Calculated properties

According to HSE06, ZrIr (space group Pm-3m) has an E_f of -0.90 eV per atom.